Simulation summary

LiGe (space group R-3m); r2SCAN meta-GGA; net magnetic moment μ 0.0 μB/atom
Fe2VGe (space group Fm-3m); DFT (PBEsol); net magnetic moment μ 0.0 μB/atom
ThFe2GeC (space group Cmcm); r2SCAN meta-GGA; net magnetic moment μ 0.0 μB/atom
TiNb3VTe4 (space group Cm); r2SCAN meta-GGA; net magnetic moment μ 0.0 μB/atom
Ba3HfO5 (space group P4/mmm); r2SCAN meta-GGA; net magnetic moment μ 0.0 μB/atom
CoPd4Sb2 (space group P63cm); r2SCAN+rVV10 (remark: the magnetic order is undecided); net magnetic moment μ 0.0 μB/atom
GeRu2O5 (space group P63/mmc); r2SCAN meta-GGA (remark: the magnetic order is undecided); net magnetic moment μ 0.2 μB/atom
Y2Ni2O5 (space group P2/m); r2SCAN+U; net magnetic moment μ 0.0 μB/atom
HgWI6 (space group P-1); r2SCAN+rVV10; net magnetic moment μ 0.0 μB/atom
monoclinic MoO2 (space group P21/c); r2SCANh; net magnetic moment μ 0.0 μB/atom
CoRuO2(BO3) (space group P21); r2SCAN+U; net magnetic moment μ 0.0 μB/atom
Ba2Sm2MnFe2ScO11 (space group P21); r2SCAN meta-GGA (remark: 4f moments left out); net magnetic moment μ 0.0 μB/atom